Calculated properties

trigonal Ni2Te in P-3m1, double counting: fixed, kelvin: 600
functional: PBEsol+DMFT at 600 K with a fixed double counting, paramagnetic
Eg (DMFT, paramagnetic): 0.0 eV
DMFT mass enhancement: 1.5
Sommerfeld constant per formula unit calculated within DMFT: 6.7 mJ/(mol K²)
maximum persistent local magnetic moment along one axis in the paramagnetic state (DMFT): 0.1 μ_B
largest equal-time local moment along one axis in DMFT: 0.99 μ_B

hexagonal CuNaSe in P63/mmc, gap: HSE06, wavelength: 808, thickness: 500
functional: r2SCAN with independent particles and HSE06's gap, at long wavelengths
n(0) (IPA): 2.59
long-wavelength birefringence in the independent-particle approximation: 0.615